DFT results

When the (0001) surface of Bi3Te2Se2 (R-3m, No. 166) is calculated with r2SCAN+rVV10, the surface energy γ is 0.2 J m-2.

We ran r2SCANh on MgMo2O4 (Fd-3m, No. 227) and found that its calculated smallest valence-to-conduction band separation at the same k-point is 2.49 eV, its theoretical density is 5.70 g/cc and its signed distance to the hull of all other phases (positive above) is 119 meV/atom.

We ran DFT (r2SCAN) on spinel CuRh2S4 (Fd-3m, No. 227) and found that its ΔHf is -0.6 eV atom⁻¹.

We ran r2SCAN+rVV10 on HfSn2 (P6/mmm, No. 191) and found that its spin polarization P of the electric current (P < 0 for minority spin) is 0.00 %, its root-mean-square Fermi speed ⟨v_F²⟩^(1/2) is 8.35 10⁵ m/s, its smallest principal plasma frequency is 6.22 eV, its ρ × λ is 10.3 10⁻¹⁶ Ω m², its resistivity times electron mean free path along the axis where the product is smallest is 8.3 10⁻¹⁶ Ω m² and its resistivity scaling figure of merit ρ0 × λ (worst axis) is 11.7 10⁻¹⁶ Ω m².

We ran DFT (r2SCAN) on PdSiS3 (C2/m, No. 12) and found that its theoretical density is 3.45 g/cc, its signed distance to the hull of all other phases (positive above) is 11 meV/atom and its crystal binding energy relative to isolated atoms is 4.16 eV atom⁻¹.

When CaRu2SiC (Cmcm, No. 63) is calculated with linear response in r2SCAN, the electron-phonon coupling parameter λel-ph is 0.83.

As measured, La3S4 (I-43d) has a resistivity of 350 μΩ cm (cubic, 300 K). We ran DFT (PBEsol) on Th3P4-type La3S4 and found that its ρ(300 K) is 238 μΩ cm.

We ran a calculation of effective masses (r2SCAN on HSE06's structure, without spin-orbit coupling) on BiScO4 (P2/c, No. 13) and found that its abs(Ec↑ − Ec↓) is 0.00 eV, its interband spacing to the next-higher band at the electron band edge is 1.63 eV, its minimum splitting between the top two valence bands near the VBM is 0.00 eV, its minimum eigenvalue of the hole effective-mass tensor is 2.08 m_e, its maximum eigenvalue of the hole effective-mass tensor is 4.65 m_e and its splitting between the spin-up and spin-down valence band maxima is 0.00 eV.

We ran DFT (r2SCAN) on FeSb3O7 (C222_1, No. 20) and found that its ΔHf is -1.3 eV atom⁻¹.

When Cu2SiTe2Se (Cmc2_1, No. 36) is calculated with DFT (r2SCAN), the theoretical density is 5.62 g/cc, the signed distance to the hull of all other phases (positive above) is 64 meV/atom and the crystal binding energy relative to isolated atoms is 3.41 eV atom⁻¹.

We ran Boltzmann equation in PET-MAD, on a structure that the potential relaxed and DFT didn't on Sn3Te4 (R-3m, No. 166) (temperature: 300) (remark: without scattering by electrons; metallic, and in good metals electrons carry most of the heat; the lattice part leaves out scattering by electrons, so may be too high) and found that its MLIP-based phonon thermal conductivity in the b direction at 300 K from Boltzmann transport theory is 2.41 W m⁻¹ K⁻¹ and its κph ∥ c (300 K, BTE, ML potential) is 0.39 W m⁻¹ K⁻¹.

When NaAlPH (P6_3mc, No. 186) is calculated with Boltzmann equation in r2SCAN+rVV10, the proportion of κL due to wave-like phonon tunnelling at 300 K (Boltzmann equation, r2SCAN) is 2.28 %, the κ_lat anisotropy (most conductive over least conductive direction) at T = 300 K in r2SCAN with a dispersion correction is 2.18, the smallest principal value of the lattice thermal conductivity tensor at 300 K from r²SCAN with van der Waals interactions is 3.06 W m⁻¹ K⁻¹, the mean fractional phonon linewidth ⟨Γ/ω⟩ at T = 300 K from vdW-corrected r²SCAN is 1.6 % and the Tr(κL)/3 at 300 K from DFT (r2SCAN) and the Boltzmann transport equation is 5.46 W m⁻¹ K⁻¹.

We ran r2SCAN+rVV10 on the (001) surface of Ca3HgO4 (Pmmn, No. 59) and found that its surface energy γ is 0.7 J m-2.

We ran DFT (r2SCAN) on Cu2MgSiSe4 (Pmn21) and found that its highest principal lattice thermal conductivity (LTC) at 300 K from an r2SCAN phonon BTE calculation is 3.74 W m⁻¹ K⁻¹.

When the (11-5) surface of KLiZnO2 (C2/m, No. 12) is calculated with r2SCAN+rVV10, the surface energy γ is 0.7 J m-2.

When MgSiO3 (enstatite, Pbca) is measured, the thermal conductivity is 4.5 W/(m K) (298 K, average of literature measurements, mostly 20-35 C) and the thermal conductivity is 4.47 W/(m K) (293 K). When high-pressure clinoenstatite (MgSiO3) is calculated with DFT (r2SCAN), the κph,a (300 K, r2SCAN BTE) is 10.29 W m⁻¹ K⁻¹, the b-axis lattice thermal conductivity at 300 K from the Boltzmann transport equation with r2SCAN is 9.56 W m⁻¹ K⁻¹, the lattice thermal conductivity along the c axis at 300 K (BTE, r2SCAN) is 16.32 W m⁻¹ K⁻¹, the phonon mean-free-path at a normalised accumulated thermal conductivity of 0.5 at 300 K (Peierls–Boltzmann equation, r²SCAN) is 34.6 nm, the r2SCAN-BTE orientationally averaged lattice thermal conductivity at 300 K in the isotopically pure limit is 12.77 W m⁻¹ K⁻¹ and the four-phonon scattering rate of heat-carrying phonons normalized to their total rate at 300 K (Boltzmann equation, r2SCAN functional) is 6.0 %.

We ran hybrid DFT (HSE06) on γ-Zn3(PO4)2 (P21/c) and found that its calculated band gap is 5.7 eV.

When Zn3In2Te6 (Cm, No. 8) (temperature: 300) is calculated with Boltzmann equation in the hybrid HSE06, the directionally averaged HSE06 κL at 300 K is 3.48 W m⁻¹ K⁻¹, the HSE06-BTE phonon thermal conductivity at 300 K, minimised over all directions is 3.12 W m⁻¹ K⁻¹, the max-to-min anisotropy ratio of the phonon thermal conductivity at 300 K from HSE06 BTE calculations is 1.18, the average phonon linewidth-to-frequency ratio at 300 K from the Boltzmann transport equation with HSE06 is 1.27 % and the off-diagonal share of the lattice thermal conductivity at 300 K in an HSE06 BTE calculation is 1.94 %.

When the (14-50) surface of LiMg6 (R-3, No. 148) is calculated with DFT (r2SCAN), the E_vac − EF is 3.8 eV.

We ran DFT (r2SCAN) on Mg4ZrPd15 (P4/mmm, No. 123) and found that its atomic volume is 15 A^3/atom.

When MgZr2O5 (Cmcm, No. 63) is calculated with a learned potential, quasi-harmonic to first order, on a structure that the potential relaxed and DFT didn't, the average linear thermal expansion coefficient at 300 K (machine-learning potential) is 5.7 ×10⁻⁶ K⁻¹, the mean linear thermal expansion coefficient from 300 to 1000 K predicted by a machine-learning potential is 7.1 ×10⁻⁶ K⁻¹, the Grüneisen γ (300 K, ML potential) is 1.12, the MLIP-predicted isochoric thermal pressure coefficient at 300 K is 2.61 MPa/K, the axial thermal expansivity along a at T = 300 K using a machine-learned force field is 4.0 ×10⁻⁶ K⁻¹ and the linear thermal expansivity parallel to b at T = 300 K (machine-learned force field) is 4.7 ×10⁻⁶ K⁻¹.

We ran AMSET (on r2SCAN's bands) on SrPt(BO3)2 (R-3, No. 148) and found that its electron drift mobility in the photodiode is 2.7 cm2/V·s and its μp in the photodiode is 1.1 cm2/V·s.

We ran DFT (r2SCAN) on ThCoSn (P-62m) and found that its shear modulus μ is 52 GPa and its Young's modulus is 136 GPa.

When Hf2CuGa3 (P3m1, No. 156) is calculated with DFT (r2SCAN), the incompressibility is 132 GPa.